First-principles data

Compound & Symmetry & Case & expt. & Theory & Remark & Result \\
\hline
hexagonal Sn$_3$CuAu$_2$ & P6$_3$/mcm & ε$_{biax}$ = +1% in the (0001) plane & - & DFT (PBE) & - & calculated energy gap 0.00 eV \\
monoclinic ZrSe$_3$ & P2$_1$/m & +1.5% strain along [100], no Poisson relaxation & unstrained ZrSe3 (ZrSe3 type, P21/m): optical gap 1.25 eV & optB88-vdW & - & calculated energy gap 0.46 eV \\
KBiGe2O6 & I-42m & on the lattice of KBiHf2O6 & - & r²SCAN+rVV10 & - & CBM effective mass 1.94 mₑ \\
orthorhombic NiCoGeSi & Pmn2$_1$ & - & - & MACE-MPA-0 (machine-learned potential) & - & volume 12.6 Å³ per atom \\
trigonal Cd$_3$SeTe$_2$ & P$\bar{3}$m1 & - & - & DFT (LDA) & - & N(E) within ~0.2 eV of E$_F$ 0.374 states/eV per atom \\
C15 Ni$_2$Hf & Fd$\bar{3}$m & - & - & MACE-MPA-0 (machine-learned potential) & - & lowest q = 0 optical phonon frequency ν$_{opt}$ (minus sign if imaginary) 85.37 1/cm \\
orthorhombic Co$_3$Ni$_3$W$_2$ & Amm2 & using the W$_2$Rh$_3$Co$_3$ cell parameters & - & DFT (PBEsol) & - & calculated energy gap 0.00 eV \\
tetragonal NaTlI$_2$ & P4/mmm & - & - & MACE-MPA-0 (machine-learned potential) & - & ΔE$_f$ -1.00 eV per atom \\
Y2CoMnO6 & P-6m2 & - & - & DFT (LDA) & doubtful: it includes the strain energy of another functional's geometry & ΔE$_f$ -2.85 eV per atom \\
Ti$_2$SrBaO$_6$ & P4/mmm & on the lattice of BaSrHf2O6 & Ba0.5Sr0.5TiO3 (alloy, Pm-3m): optical gap 3.2 eV (film, spin-coated at 8000 rpm on Si, annealed at 850 C, Tauc plot from reflectance) & hybrid DFT (HSE06) & - & calculated energy gap 2.77 eV \\
triclinic LaYSiGeO$_7$ & P1 & ε$_{biax}$ = +1.2% in the (010) plane & - & hybrid DFT (HSE06) & - & calculated minimum vertical band gap 6.121 eV \\
tetragonal ZrO$_2$ & P4$_2$/nmc & ε$_{biax}$ = -2.4% in the (001) plane & - & LAK & - & E$_{strain}$ 24.81 meV per atom; average in-plane stress (σ$_{xx}$ + σ$_{yy}$)/2 (tensile > 0) -14.15 GPa \\